Calculated properties

When the reaction Si-H* + Ge(OEt)4 → Si-Ge(OEt)3* + EtOH (ligand exchange on a hydrogen-ended surface) on hydrogen-passivated Si(100)-2×1 surface with one H bonded to each dimer Si atom (simulation cell of area 1.18 nm²) is calculated with r2SCAN+rVV10 (remark: not checked against measurements), the adsorption energy before reaction (negative if bound) is -0.60 eV, the reaction energy (from the separated reactants to the separated products) is -0.38 eV, the reaction energy (from the separated reactants to the separated products, at the best site found) is -0.51 eV, the reaction energy (from the separated reactants to the adsorbed products, before desorption) is -1.01 eV and the desorption energy of the gaseous product is 0.63 eV.
When a Ga atom (bonded to 4 O; 3.95 Å from the defect) at interstitial H (charge -1; as H on metal; nearest metals Ga at 1.7 Å, Ga at 1.8 Å, Zn at 2.7 Å, Zn at 3.0 Å and Ga at 3.1 Å) in Ga-Zn-O in the amorphous phase (Ga:Zn at. ratio 2:1) is calculated with r2SCAN (remark: not checked against measurements; a learned potential made the glass; usually not the lowest form at this charge; without the cell's charged background, about 0.2 eV higher per unit of positive charge; with the core hole its sign may differ), the initial-state Ga 1s binding-energy shift (relative to its element's mean in the defect-free film) is 0.15 eV and the initial-state Ga 1s binding-energy shift (relative to the same atom without the defect) is -0.01 eV.
We ran ωB97M-V on a saddle from the learned potential OrbMol-v2 on the gas-phase ligand exchange Mo(CH2CHCH2)Cp(CO)2 + SiH2I2 → MoCpI(CO)2 + SiH2ICH2CHCH2 (remark: not checked against measurements; DFT didn't confirm this saddle) and found that its transition-state electronic energy relative to the separated reactants (singlet path) is 96.2 kJ/mol.
We ran HSE06 on interstitial Al in alpha-Al2O3 (R-3c) (net spin 0 μB at charge +3 and 1 μB at charge +2) (remark: one charge is never the lowest (negative U); such energies were too low in their lab check) and found that its vertical photoionization energy (electron release from charge +2) is 4.30 eV and its vertical emission energy if radiative (hole capture at charge +2) is 3.81 eV.
When amorphous InGaZnO4 with one added Nb atom (charge state q = +5, electron chemical potential at midgap, average over the cells' most stable sites) is calculated with HSE06 on r2SCAN geometries (remark: not checked against measurements; a learned potential made the glass), the solution energy (against a free Nb atom) is -13.95 eV.
When a Si atom (bonded to H and 3 Cl) of intact adsorbed SiHCl3 on clean Rh(111) (surface coverage 1.01 nm⁻²) is calculated with PBEsol ΔSCF on r2SCAN+rVV10 geometries (remark: not checked against measurements; at best metastable, as a reacted form is lower), the core-level Si 2p3/2 binding-energy shift (relative to Si bonded to H and 3 Cl in gaseous SiHCl3, after adding the adsorbate-free surface's work function) is -1.34 eV.
When an O atom (neighbours Ga at 1.83 Å (which has 4 O), Zn at 1.93 Å (4 O), Zn at 1.94 Å (4 O)) in amorphous In-Ga-Zn-O (In:Ga:Zn = 1:1:4) (undefected host, quenched structure no. 5, broadening width 1 eV, energies corrected to reproduce the experimental peak in ZnO) is calculated with r2SCAN with a full core hole (remark: not checked against measurements; a learned potential made the glass), the peak cross-section of the O K-edge absorption (1st of 3 peaks) is 1.10 Mb, the peak cross-section of the O K-edge absorption (2nd of 3 peaks) is 0.58 Mb and the peak cross-section of the O K-edge absorption (3rd of 3 peaks) is 0.47 Mb.
We ran PBEsol on r2SCAN geometries on vacancy-assisted Cr migration in Ni2Si (Pnma) (substitutional on the Ni site, paired with a Ni vacancy, b < a < c setting) (remark: not checked against measurements) and found that its solute-vacancy binding energy (positive if they attract) is 0.10 eV.